According to DFT (r2SCAN), the manganese ruthenium bromide Mn2RuBr7 [C2/m, #12] has a mass per unit volume of 4.48 g cm⁻³, a formation energy with respect to competing phases of 24 meV per atom and an atomization energy per atom of 3.10 eV atom⁻¹. According to DFT (r2SCAN), the niobium technetium silicide NbTc2Si [Fm-3m, #225] has a mass per unit volume of 9.10 g cm⁻³, a formation energy with respect to competing phases of 26 meV per atom, an atomization energy per atom of 6.40 eV atom⁻¹ and a total density of states (TDOS) at EF of 0.65 per eV per atom. According to DFT-PBE, CsCl-type PbLi has a mass per unit volume of 7.80 g cm⁻³, a formation energy with respect to competing phases of -45 meV per atom, an atomization energy per atom of 2.55 eV atom⁻¹ and a total density of states (TDOS) at EF of 0.36 per eV per atom. At the r²SCAN+rVV10 level, KPd3Se3 [Imma] shows a mass per unit volume of 5.89 g cm⁻³, a formation energy with respect to competing phases of 86 meV per atom, an atomization energy per atom of 3.73 eV atom⁻¹ and a total density of states (TDOS) at EF of 0.25 per eV per atom. At the DFT (r2SCAN) level, the tantalum beryllium arsenide TaBeAs [Pnma, #62] shows a mass per unit volume of 10.52 g cm⁻³, a formation energy with respect to competing phases of 354 meV per atom, an atomization energy per atom of 4.98 eV atom⁻¹ and a total density of states (TDOS) at EF of 0.17 per eV per atom. According to r²SCAN+U, the chromium tantalum vanadium oxide CrTaV2O6 [R3, #146] has a mass per unit volume of 6.69 g cm⁻³ and a formation energy with respect to competing phases of 14 meV per atom. According to DFT-PBE, intermetallic SmNi3Sn2 [P6/mmm, #191] has a mass per unit volume of 8.62 g cm⁻³, a formation energy with respect to competing phases of 113 meV per atom and a total density of states (TDOS) at EF of 0.75 per eV per atom. According to DFT-PBE, LiAlSi [F-43m] has a mass per unit volume of 1.97 g cm⁻³ and an atomization energy per atom of 3.42 eV atom⁻¹. At the r²SCAN+rVV10 level, the sodium copper iodide NaCu3I4 [P-43m, #215] shows a mass per unit volume of 5.00 g cm⁻³ and an atomization energy per atom of 2.83 eV atom⁻¹. At the DFT (r2SCAN) level, the mercury molybdenum selenide HgMo6Se8 [R-3, #148] shows a mass per unit volume of 7.24 g cm⁻³, an atomization energy per atom of 4.18 eV atom⁻¹ and a total density of states (TDOS) at EF of 0.432 per eV per atom. At the r²SCAN+rVV10 level, the potassium sodium phosphide KNa2P [P63/mmc, #194] shows a mass per unit volume of 1.75 g cm⁻³, a formation energy with respect to competing phases of 90 meV per atom and an atomization energy per atom of 2.04 eV atom⁻¹. According to r²SCAN+rVV10, the lanthanum ruthenium bromide La2Ru2Br [Amm2, #38] (spin polarisation off) has a mass per unit volume of 6.90 g cm⁻³, an atomization energy per atom of 5.46 eV atom⁻¹ and a total density of states (TDOS) at EF of 0.635 per eV per atom. According to r²SCAN+rVV10, Bi2PoO2 [I4/mmm] has a mass per unit volume of 10.54 g cm⁻³, a formation energy with respect to competing phases of 13 meV per atom, an atomization energy per atom of 3.59 eV atom⁻¹ and a total density of states (TDOS) at EF of 0.07 per eV per atom. At the r²SCAN+rVV10 level, RbFeF4 (rubidium tetrafluoroferrate(III)) [Pbcm, #57] shows a mass per unit volume of 4.04 g cm⁻³, a formation energy with respect to competing phases of -11 meV per atom and an atomization energy per atom of 4.40 eV atom⁻¹. According to DFT-PBE, intermetallic Y2RuPtGa2 [Pmn21, #31] has a mass per unit volume of 8.71 g cm⁻³, a formation energy with respect to competing phases of -20 meV per atom, an atomization energy per atom of 5.14 eV atom⁻¹ and a total density of states (TDOS) at EF of 0.60 per eV per atom. At the DFT (r2SCAN) level, intermetallic PtAu7In2 [Amm2, #38] (spin polarisation off) shows a mass per unit volume of 16.75 g cm⁻³ and a total density of states (TDOS) at EF of 0.278 per eV per atom. According to r²SCAN+U, MnAs2O6 [P-31m] has a mass per unit volume of 5.29 g cm⁻³ and a formation energy with respect to competing phases of -57 meV per atom. At the r²SCAN+rVV10 level, KCuO2 (potassium cuprate(III)) [Cmcm, #63] shows a mass per unit volume of 3.34 g cm⁻³, a formation energy with respect to competing phases of -66 meV per atom and an atomization energy per atom of 3.87 eV atom⁻¹. According to DFT (r2SCAN), NdPS4 [I41/acd, #142] has a mass per unit volume of 3.45 g cm⁻³ and a formation energy with respect to competing phases of -130 meV per atom. At the DFT (r2SCAN) level, intermetallic RhPtBe2 [Fm-3m, #225] shows a mass per unit volume of 12.09 g cm⁻³, a formation energy with respect to competing phases of -35 meV per atom, an atomization energy per atom of 5.48 eV atom⁻¹ and a total density of states (TDOS) at EF of 0.20 per eV per atom. According to DFT-PBE, MgCaP2S6 [P312, #149] has a mass per unit volume of 1.97 g cm⁻³, a formation energy with respect to competing phases of 23 meV per atom and an atomization energy per atom of 3.77 eV atom⁻¹. At the r²SCAN+D3 level, SbAsF8 [P1, #1] shows a mass per unit volume of 3.78 g cm⁻³ and a formation energy with respect to competing phases of 15 meV per atom. According to DFT-PBE, K3CrSe3 [P63/mcm] has a mass per unit volume of 3.02 g cm⁻³, a formation energy with respect to competing phases of 75 meV per atom and an atomization energy per atom of 2.96 eV atom⁻¹. According to DFT (r2SCAN), intermetallic CeHg2 [P6/mmm, #191] has a mass per unit volume of 11.98 g cm⁻³ and an atomization energy per atom of 2.14 eV atom⁻¹. Measurements on Ni3Bi2S2 (parkerite, Pmc21) find a density of 8.4 g/cm³. At the DFT (r2SCAN) level, the nickel bismuth sulfide Ni3Bi2S2 [R-3m, #166] shows a mass per unit volume of 8.68 g cm⁻³, a formation energy with respect to competing phases of 58 meV per atom, an atomization energy per atom of 3.75 eV atom⁻¹ and a total density of states (TDOS) at EF of 0.41 per eV per atom. At the DFT (r2SCAN) level, the sodium magnesium silicide Na6MgSi8 [Pa-3, #205] shows a mass per unit volume of 1.64 g cm⁻³, a formation energy with respect to competing phases of 76 meV per atom and an atomization energy per atom of 3.03 eV atom⁻¹. According to DFT-PBE, intermetallic RuRh2Pd5 [R-3m, #166] has a mass per unit volume of 11.79 g cm⁻³, a formation energy with respect to competing phases of 9 meV per atom, an atomization energy per atom of 4.59 eV atom⁻¹ and a total density of states (TDOS) at EF of 1.62 per eV per atom. At the DFT (r2SCAN) level, KPtAs [P63/mcm] shows a mass per unit volume of 6.71 g cm⁻³, a formation energy with respect to competing phases of -52 meV per atom, an atomization energy per atom of 3.72 eV atom⁻¹ and a total density of states (TDOS) at EF of 0.56 per eV per atom. At the DFT-PBE level, intermetallic MgIn3 [Pmmn, #59] shows a mass per unit volume of 5.94 g cm⁻³, a formation energy with respect to competing phases of 18 meV per atom, an atomization energy per atom of 2.14 eV atom⁻¹ and a total density of states (TDOS) at EF of 0.49 per eV per atom. At the DFT-PBE level, MgTiN2 [R-3m] shows a mass per unit volume of 4.19 g cm⁻³, a formation energy with respect to competing phases of -120 meV per atom and an atomization energy per atom of 5.64 eV atom⁻¹. At the DFT-PBEsol level, the zirconium iron phosphide ZrFe4P2 [P42/mnm, #136] shows a mass per unit volume of 7.68 g cm⁻³ and a total density of states (TDOS) at EF of 0.99 per eV per atom. At the DFT (r2SCAN) level, Gd2AuAs2 [P63/mmc] shows a mass per unit volume of 9.43 g cm⁻³, a formation energy with respect to competing phases of 126 meV per atom, an atomization energy per atom of 4.71 eV atom⁻¹ and a total density of states (TDOS) at EF of 0.44 per eV per atom.